formula, space group, functional, remark, mixing energy relative to InGaAs₂ and InGaP₂ in the Amm2 structure [meV atom⁻¹]
Ga₄In₄AsP₇, Pm, DFT (LDA), doubtful: it includes the strain energy of another functional's geometry, 1.181